r²SCAN+rVV10 gives Sb₂TeSe₂ (space group Pnma) (elements: metals) a lowest formation energy of an AB + BA antisite defect pair of 1.21 eV.
r2SCAN predicts that Ni₈Ir₁₈Au (space group Immm) has a magnetic moment of 0.0 μB per atom.
r²SCAN+rVV10 predicts that Ca₂BeSb₂ (space group I4̄2d) has a cell volume per atom of 26 Å3/atom.
r2SCAN predicts that Mn₅Ge₂Si (space group Cmcm) has a shear elastic modulus of 72 GPa and a modulus of elasticity in tension of 182 GPa.
r2SCAN gives CuTaO₃ (space group C2/m) a shear elastic modulus of 32 GPa and a modulus of elasticity in tension of 81 GPa.
r2SCAN predicts that Hf₃Si₂₁N₃₂ (space group P6̄) has a bulk modulus K of 216 GPa.
r2SCAN gives MgWN₂ (space group R3m) a formation enthalpy of -1.0 eV atom⁻¹.
HSE06 gives gadolinium dioxycarbonate (space group Pnma) a theoretical electronic band gap of 5.9 eV.
r2SCAN predicts that RhSn₁₁Ge₃SbO₃₂ (space group Fmm2) has a formation enthalpy of -1.8 eV atom⁻¹.
HSE06 gives BaSr3Te2Se2 (space group R3m) a theoretical lowest direct bandgap of 3.05 eV.
r2SCAN predicts that Sc₅Ta₂N₅ (space group I4/mmm) has a bulk modulus K of 199 GPa.
LDA predicts that the (0001) surface of TiV2C2 (space group R-3m) has an E_surf of 2.9 J/m^2.